DFT results

Compound & Symmetry & Functional & Phonon contribution to the electrical resistivity at 300 K, including spin-orbit effects [micro-ohm cm] & Conduction-electron mean free path at 300 K with spin-orbit effects included [nm] \\
\hline
cubic Pb$_{2}$Mg$_{3}$Li & Pn-3m, no. 224 & phonons alone in PBEsol, at 300 K, with spin-orbit coupling & 49.06 & 6.9 \\
tetragonal Sc$_{2}$BiO$_{2}$ & I4/mmm, no. 139 & phonons alone in PBEsol, at 300 K, with spin-orbit coupling & 33.56 & 7.5 \\
orthorhombic PdMgCa & Pnma, no. 62 & phonons alone in PBEsol, at 300 K, with spin-orbit coupling & 9.39 & 18.6 \\